Computed values

formula & space group & system & functional & two-signed Seebeck coefficient at 900 K [uV/K] \\
\hline
Ga4SnSb2Te & I-42m & temperature: 900, bands: hse06, doping: 20 & Boltzmann transport in two models of scattering (r²SCAN's bands fitted to HSE06's, with spin-orbit coupling) & -256 \\